First-principles data

formula, symmetry, system, method, remark, isotropic ²⁷Al HFCC [MHz], axial part b of the aluminum-27 hyperfine interaction (A∥ = A_iso + 2b) [MHz]
wurtzite AlN, -, "lithium–gallium complex (Li_{Al}–Ga_{Al}), charge -1, spin 1/2, about Cs symmetry, nucleus: Al with 4 N at 1.87 to 1.91 Å, 1.88 Å from the atom with the most spin, mean of 2 alike", r2SCAN on HSE06 geometries, the isotropic part lacks core polarization, -26.2, 0.78
monoclinic HfO2, P21/c, "sulfur–aluminum complex (S_{O}–Al_{Hf}), charge 0, spin 1/2, on the O site with 3 Hf at a mean 2.08 Å, about C1 symmetry, nucleus: Al with 4 O at 1.76 to 2.09 Å and 1 S at 2.25 Å, part of the defect, 2.25 Å from the atom with the most spin", DD-PBE0 on HSE06 geometries, this charge is never the stable one; the isotropic part lacks core polarization, -7.76, 0.85
alpha-Al2O3, R-3c, "manganese at the aluminum position, charge +1, spin 3/2, about C3 symmetry, nucleus: Al with 6 O at 1.84 to 1.99 Å, 2.82 Å from the atom with the most spin, mean of 3 alike", r2SCAN on HSE06 geometries, the isotropic part lacks core polarization, 4.51, 1.03
ordered Hf0.5Zr0.5O2, Pc, "lanthanum–aluminum complex (La_{Hf}–Al_{Hf}), polar orthorhombic phase, Hf and Zr in alternate (001) planes, charge -1, spin 1/2, about C1 symmetry, nucleus: Al with 6 O at 1.88 to 2.02 Å, part of the defect, 1.88 Å from the atom with the most spin", hybrid DFT (HSE06), this charge is never the stable one; the isotropic part lacks core polarization, -30.6, 0.87